DFT results

According to DFT (LDA), a Sn_{Si} center (site 2 of 2) in orthorhombic B₃Si (Imma) (1-in-8 replacement) (remark: doubtful: it includes the strain energy of another functional's geometry) has a ΔE_sub of 0.92 eV.
According to DFT-HSE06, a P_{O} center (site 2 of 3) in hexagonal strontium tantalum oxide SrTa₄O₁₁ (P6₃22) (1-in-22 replacement) has a ΔE_sub of 6.79 eV.
At the AM05 level, a Si_{Ge} center in cubic V₆GeSb (Pm3̄) (1-in-4 replacement) (remark: doubtful: it includes the strain energy of another functional's geometry) shows a ΔE_sub of -0.61 eV.
According to MACE-MPA-0 (machine-learned potential), Cu substituting for Ir in IrRh (R-3m) (1 in 16) has a ΔE_sub of 0.33 eV.
According to DFT-r2SCAN, a Bi_{Hf} center in tetragonal strontium hafnate (1-in-8 replacement) (remark: doubtful) has a ΔE_sub of 9.35 eV.
According to PET-OMat-S (machine-learned potential), an Ag_{Si} center in pyrite-type SiN₂ (1-in-16 replacement) has a ΔE_sub of 7.18 eV.
At the optB88-vdW level, a Ge_{Pb} center (site 2 of 2) in orthorhombic red lead (Pb₃O₄) (Pbam) (1-in-12 replacement) (remark: doubtful: it includes the strain energy of another functional's geometry) shows a ΔE_sub of 0.31 eV.
According to TM, a Ru_{Al} center in double perovskite strontium aluminum niobate (1-in-4 replacement) (remark: doubtful: it includes the strain energy of another functional's geometry) has a ΔE_sub of 6.41 eV.